## TiHfN2 (Pmmn, orthorhombic)
PET-OMat-S (machine-learned potential) results
remark: without LO-TO splitting
maximum zone-center phonon frequency (no LO-TO splitting): 556 1/cm

## CdAg2I4 (I-42m, tetragonal), +2.4% biaxial strain in the (100) plane, other dimensions held
GFN1-xTB (tight binding) results
remark: without LO-TO splitting
maximum zone-center phonon frequency (no LO-TO splitting): 151 1/cm